Computed values

DFT-HSE06 predicts that sodium octafluorotantalate [C2/c] (pressurized to 2 GPa) has a theoretical smallest direct gap of 6.744 eV.
mTASK predicts that Na2AlF5 [Immm] (on the lattice of Ag2AlF5) has a theoretical smallest direct gap of 11.66 eV.
GFN1-xTB (tight binding) predicts that Zr₃Se₂ [I4/mmm] (pressurized to 1.5 GPa) has a volume of 23.5 Å³/atom.
DFT-r2SCAN gives Nb₂NiPt [P2/m] ((001) plane strained biaxially by +0.75%) a lattice constant a of 4.963 Å, a lattice constant b of 2.780 Å, a lattice constant c of 8.902 Å, a density of 11.88 g/cm³, a mean distance to the nearest neighbour of 2.661 Å and a shortest distance from Nb to its first shell of neighbours of 2.613 Å.
DFT-HSE06 gives PtN2 [Pa-3] a volume of 9.1 Å³/atom.
DFT-r2SCAN predicts that Zr₂PdSi₂ [P4/mbm] (remark: doubtful: the average over energy may be far from the value at the Fermi level itself, and can even change the other way) has a density of states within about 0.2 eV of the Fermi level of 0.369 states/eV per atom.
rVV10 predicts that C₁₄H₁₂O₈S₄ [P-1] (uniaxial strain ε = +0.5% along [001]) (remark: doubtful: the cell isn't fully relaxed) has a theoretical smallest direct gap of 0.732 eV.
DFT-r2SCAN gives SnSiGeO₆ [P1] (+2.4% biaxial strain parallel to (010), zero out-of-plane strain) (remark: doubtful) a hole mass (harmonic mean over directions) of 4.400 m_e.
DFT (LDA) predicts that CuIn₄ [Im-3m] has a density of states within about 0.2 eV of the Fermi level of 0.379 states/eV per atom.
PET-OMAD-S (machine-learned potential) gives Na₂MgZrSeS₃ [C2/m] (ordered, space group C2/m, 50% unlike pairs) a bulk modulus of 49 GPa.
DFT-PBEsol gives Fe₃CoPtNi₇ [Pmmm] a longitudinal speed of sound in a polycrystal of 6.027 km/s, a transverse speed of sound in a polycrystal of 3.297 km/s and an elastic Debye temperature of 491.1 K.
DFT-r2SCAN predicts that In3AlGa2P3Sb3 [P31m] has a transverse speed of sound in a polycrystal of 2.602 km/s and an elastic Debye temperature of 286.2 K.
DFT-r2SCAN predicts that CsLi₃Ta₄Se₁₂ [Im-3] has a density of 6.611 g/cm³, a mean distance to the nearest neighbour of 2.621 Å, a lattice constant a of 9.715 Å and a mean distance from the Se site to its 3 nearest neighbours of 2.578 Å.
DFT-PBEsol gives Ag₂ReF₆ [P-3m1] (remark: doubtful: the cell is unstable against strain in DFT) an elastic constant C11 of 78.04 GPa, an elastic constant C12 of 53.04 GPa, an elastic constant C13 of 43.91 GPa, an elastic constant C33 of 67.12 GPa and an elastic constant C44 of -12.27 GPa.
SCAN gives PtHfMoS₆ [P3m1] (remark: doubtful: it includes the strain energy of another functional's geometry) an energy of formation of -0.95 eV/atom.
DFT-PBEsol gives MnFePtNi₉ [P4mm] ((001) plane strained biaxially by -1.2%) a net moment of 0.96 μB/atom.